Computed values

compound & space group & functional & remark & hole mass (harmonic mean over directions) [m_e] \\
\hline
orthorhombic InBiS$_{3}$ & Pnma, #62 & SOGGA & doubtful & 0.756 \\